Simulation summary

Sc3SiN2 (P63/mmc, no. 194) | G0W0 from r²SCAN | excited-electron lifetime at 2 eV from one-shot GW: 6.5 fs | inelastic mean free path (IMFP) of 2 eV electrons from G₀W₀: 2.0 nm | inelastic mean free path (IMFP) of 5 eV electrons from G₀W₀: 0.4 nm | inelastic lifetime τ of 2 eV holes in the G0W0 approximation: 13.9 fs | hot-hole inelastic mean free path λh at 2 eV from one-shot GW: 3.4 nm
WTeSe (P63mc, no. 186) | HSE | theoretical direct gap Eg^dir: 1.71 eV